[HSE06] R-phase FeBiO3: calculated band-gap energy = 3.51 eV
[HSE06] V7Ge in #200: ν (Hill average) = 0.286, aggregate compressional wave velocity VP = 7.119 km/s, S-wave velocity of the polycrystalline material = 3.898 km/s, Debye temperature (elastic) = 548.8 K